Calculated properties

rev-vdW-DF2 gives Ir(acac)2 adsorbed on Ir(111) (acac: acetylacetonate) a d_min(Ir_ads-Ir_surf) of 2.62 Å, a minimum bond length from adsorbed-species carbon to surface iridium of 2.28 Å, a max. C-C bond length (adsorbate) of 1.50 Å, an intra-adsorbate Ir–O bond length of 2.00 Å and an intra-adsorbate C–O bond length of 1.27 Å.